Computed values

When a 6-atom Co cluster on α-cristobalite SiO2(101) with 4.9 F per nm² (lowest form found, unreacted with the surface) is calculated with r2SCAN+rVV10 (remark: this method missed its lab check; the reference is hcp Co, though this method puts fcc lower), the ΔE per atom relative to bulk metal is 2.32 eV.
When As substituting for Si at the Σ5 (310)[001] symmetric tilt grain boundary in diamond-cubic Si (q = 0, boundary area per solute 0.94 nm²) is calculated with DFT (PBEsol) (remark: not checked against measurements; a carrier is delocalized, so it depends on the cell's size), the segregation energy at the preferred site with respect to the substitutional position in bulk Si (negative = exothermic) is -0.12 eV.
We ran LDA on r2SCAN+rVV10 geometries on Pmn21-HfO2 (polar orthorhombic) as a freestanding (011) slab 5 cation layers thick (indices referred to a 3.4 × 5.1 × 3.8 Å cell, clean surfaces, faces labeled by the as-cut polarization) (remark: not checked against measurements; the film left that phase as it relaxed, and what it became depends on the search) and found that its surface excess energy per unit area relative to the parent crystal, averaged over both sides is 1.136 J m⁻², its energy difference E − E_m (m: bulk monoclinic P21/c phase) is 409.1 meV per cation and its vacuum level of the positively polarized surface relative to the negatively polarized surface is 0.00 eV.
When an O atom (neighbours In at 2.05 Å (which has 5 O), In at 2.05 Å (4 O), In at 2.19 Å (6 O); 3.08 Å from the defect) at an O vacancy holding one H (charge 0; as H on metal; the missing O was bonded to 2 In and 1 Zn; nearest metals In at 1.9 Å, In at 2.3 Å, Zn at 2.4 Å, In at 3.2 Å and Zn at 3.3 Å) in a-InGaZnO4 (low density, 5.53 g/cc) is calculated with DFT (r2SCAN) (remark: a learned potential made the glass; this form is never the stable one in HSE06), the l = 0 component of the spin population in the atom's PAW augmentation sphere is 0.004 electrons and the p-orbital spin population in the atom's PAW sphere is 0.082 electrons.